Calculated properties

amorphous SiO2 with 4.1 OH per nm², reaction Co(CO)3(NO) → Co(CO)2(NO)* + CO at a full inhibitor layer of (dimethylamino)trimethylsilane (bound by SiMe3(NMe2) + H* → SiC3H9* + C2H7N; 2.8 per nm²), 1.45 nm² cell by r²SCAN+rVV10 (remark: one patch of a glass that a learned potential made; the slab has a lower form) -> transition-state Co–O distance (reacting atoms) 2.74 Å, transition-state Co–C distance (reacting atoms) 3.52 Å